{"formula": "NbTaMoC3", "sg": "P-3m1, No. 164", "xc": "HSE06", "computed energy band gap [eV]": 0.00}
{"formula": "SnRh3CaGe", "sg": "P-6m2, No. 187", "xc": "rev-vdW-DF2", "computed energy band gap [eV]": 0.00}